Simulation summary

Task: estimate the HSE06 hybrid DFT result for interstitial chlorine in amorphous InGaZnO4 quenched at 270 K/ps (EF − E_CBM = 0, Δμ = 0 with respect to ½Cl2) (remark: a learned potential made the glass; not checked against measurements).
Answer: SD of E_form over sites (charge state -1) 0.40 eV